We ran r2SCAN+rVV10 on a surface Si atom (bonded to 3 N, and to C of the adsorbate; 0.3 Å below the adsorbate-free surface's top heavy atom) beside reacted Mo(CO)6 (split into C5MoO5 (on N and Si) and CO (on N and Si)) on beta-Si3N4 (0001) (clean surface) (coverage 0.67 per nm²) (remark: the surface is metastable, as it has a lower form; other products may be lower) and found that its Si-N bond length (min) is 1.69 Å, its longest Si–N bond length is 1.80 Å and its Si–C bond length to the adsorbate is 2.01 Å.